* Cu3Pd intermetallic (Pm-3m), decohesion between adjacent (111) planes, ordered fcc (L1₂): DFT-r2SCAN (remark: this method missed its lab check; leaves out plastic flow and lattice trapping) Griffith mode-I fracture toughness (lowest over the crack front's directions) 0.72 MPa m^0.5, Griffith mode-I fracture toughness (highest over the crack front's directions) 0.73 MPa m^0.5
* hafnium silicide HfSi2 (Cmcm), decohesion between adjacent (100) planes, C49 structure with c the shortest and b the longest axis: DFT-r2SCAN (remark: this method missed its lab check; r2SCAN probably overstates the clean faces' magnetism; leaves out plastic flow and lattice trapping) Griffith mode-I fracture toughness (lowest over the crack front's directions) 0.97 MPa m^0.5, Griffith mode-I fracture toughness (highest over the crack front's directions) 1.01 MPa m^0.5
* LiF (Fm-3m), cleavage on the (211) plane: DFT-r2SCAN (remark: this method missed its lab check; the clean faces are a reconstruction, which may need heat to form; leaves out plastic flow and lattice trapping) Griffith mode-I fracture toughness (lowest over the crack front's directions) 0.51 MPa m^0.5, Griffith mode-I fracture toughness (highest over the crack front's directions) 0.52 MPa m^0.5